| formula | symmetry | case | theory | remark | shear component of the Cauchy stress at an imposed shear strain of 21% [GPa] | shear component of the Cauchy stress at an imposed shear strain of 24.5% [GPa] | shear component of the Cauchy stress at an imposed shear strain of 28% [GPa] | shear component of the Cauchy stress at an imposed shear strain of 31.5% [GPa] | shear component of the Cauchy stress at an imposed shear strain of 35% [GPa] | shear component of the Cauchy stress at an imposed shear strain of 38.5% [GPa] |
|---|---|---|---|---|---|---|---|---|---|---|
| cubic VN (vanadium mononitride) | No. 225 | shear plane (111), shear direction [11-2], remaining stresses zero | DFT (PBEsol) | in r2SCAN the structure is unstable, or nearly so, even before it's strained | 30.1 | 35.1 | 39.6 | 43.5 | 46.6 | 49.3 |